substitutional S_Ti at the coincidence-site interface of C54-structure TiSi<sub>2</sub>(001) with wurtzite-structure AlN(000-1) terminated by N, Ti-site substitution at 2.5 Å from the interface plane, 0.79 nm² of interface per solute atom, supercell of 4:9 surface unit cells, rotated 0.1°, strain on AlN 2.5% and 1.9%, cell setting with a shortest and c longest by DFT (r2SCAN) (remark: not checked against measurements; an idealized interface, with no sites tried inside the AlN; the solute relaxes over 1 Å off that site) -> bulk-to-segregation-site energy difference for the solute, substitutional in bulk TiSi<sub>2</sub> as reference (negative = exothermic segregation) -2.24 eV
antimony substituted on a Si site at the CSL interface between C54-type TiSi<sub>2</sub>(001) and Ta-terminated WC-type TaN(0001), a single solute atom per 1.38 nm², 7:19 in-plane cell ratio, misoriented by 4.2°, TaN strained -1.2%/-1.8%, shortest axis taken as a and longest as c by RPBE (remark: not checked against measurements; an idealized interface, with no sites tried inside the TaN) -> lowest segregation energy, referenced to a substitutional site in bulk TiSi<sub>2</sub> (negative values favour segregation) -0.39 eV